Simulation summary

MgGa (space group R-3m); vdW-DF3-opt2; near-Fermi-level density of states (DOS, window half-width ≈ 0.2 eV): 0.373 states/eV per atom; avg. Fermi velocity v_F: 11.23 10⁵ m/s
B1 scandium monosulphide, under uniaxial strain of +2.4% in the [110] direction; LDA; near-Fermi-level density of states (DOS, window half-width ≈ 0.2 eV): 0.482 states/eV per atom; avg. Fermi velocity v_F: 7.665 10⁵ m/s; strain energy per atom: 3.984 meV per atom; longitudinal stress in uniaxial tension (+) or compression (−): 3.127 GPa
ZnPdNiIn (space group F-43m); HSEsol; near-Fermi-level density of states (DOS, window half-width ≈ 0.2 eV): 0.331 states/eV per atom; avg. Fermi velocity v_F: 10.41 10⁵ m/s
PdAuAg (space group I4mm); GGA-PBEsol; near-Fermi-level density of states (DOS, window half-width ≈ 0.2 eV): 0.387 states/eV per atom; avg. Fermi velocity v_F: 8.235 10⁵ m/s; Voigt–Reuss–Hill shear modulus: 43.08 GPa; modulus of elasticity (Hill average): 118.8 GPa; single-crystal elastic constant C11: 228.4 GPa; single-crystal elastic constant C12: 115.1 GPa
PtFe2 (space group Fm-3m); HSE12s; near-Fermi-level density of states (DOS, window half-width ≈ 0.2 eV): 0.210 states/eV per atom; degree of spin polarisation around E_F: 23.61 %; largest single-site spin moment (m_max): 3.901 μ_B
α-VIr (space group Cmmm), under uniaxial strain of -2.4% in the [010] direction; SG4; near-Fermi-level density of states (DOS, window half-width ≈ 0.2 eV): 0.690 states/eV per atom; avg. Fermi velocity v_F: 2.837 10⁵ m/s; strain energy per atom: 7.176 meV per atom; longitudinal stress in uniaxial tension (+) or compression (−): -7.000 GPa
Ca2AgAu (space group Amm2); GGA-PBEsol; near-Fermi-level density of states (DOS, window half-width ≈ 0.2 eV): 0.581 states/eV per atom; avg. Fermi velocity v_F: 5.100 10⁵ m/s; Voigt–Reuss–Hill shear modulus: 19.21 GPa; modulus of elasticity (Hill average): 50.65 GPa; intraband plasma frequency ω_p (isotropic average): 4.716 eV; direction-averaged ρλ: 13.84 10⁻¹⁶ Ω m²
MnAuGa (space group P6_3/mmc); LDA; near-Fermi-level density of states (DOS, window half-width ≈ 0.2 eV): 0.663 states/eV per atom; degree of spin polarisation around E_F: -38.90 %; largest single-site spin moment (m_max): 3.211 μ_B
cubic HfV2 (space group Fd-3m), keeping the TaV2 lattice; HSE; near-Fermi-level density of states (DOS, window half-width ≈ 0.2 eV): 1.470 states/eV per atom
SrLaO4 (space group Cm); PBEsol+SOC (remark: doubtful: a missing or small moment may come from starting with too little spin, or none); near-Fermi-level density of states (DOS, window half-width ≈ 0.2 eV): 1.101 states/eV per atom
L10 VPt, biaxially strained by +1.5% in the (100) plane; HSE; near-Fermi-level density of states (DOS, window half-width ≈ 0.2 eV): 0.434 states/eV per atom; avg. Fermi velocity v_F: 6.896 10⁵ m/s; strain energy per atom: 12.39 meV per atom; mean in-plane stress (negative in compression): 9.344 GPa
MnLi5 (space group Cmmm), keeping the MnPt5 lattice; LDA; near-Fermi-level density of states (DOS, window half-width ≈ 0.2 eV): 0.744 states/eV per atom; degree of spin polarisation around E_F: -45.25 %; largest single-site spin moment (m_max): 3.655 μ_B
CaRu2BGe2 (space group P4/mmm); SOGGA; near-Fermi-level density of states (DOS, window half-width ≈ 0.2 eV): 0.359 states/eV per atom
CaAuZn2Sn (space group I4mm); r²SCAN; near-Fermi-level density of states (DOS, window half-width ≈ 0.2 eV): 0.397 states/eV per atom
SnGe4Pb (space group P3m1); LDA; near-Fermi-level density of states (DOS, window half-width ≈ 0.2 eV): 0.132 states/eV per atom
IrB4 (space group R-3m), on the lattice of NiB4; r²SCAN; near-Fermi-level density of states (DOS, window half-width ≈ 0.2 eV): 0.297 states/eV per atom; intraband plasma frequency ω_p (isotropic average): 5.069 eV; ħω_p,ab: 4.808 eV; c-axis unscreened plasma energy: 5.555 eV; direction-averaged ρλ: 10.78 10⁻¹⁶ Ω m²; ρ_0λ within the basal plane: 11.64 10⁻¹⁶ Ω m²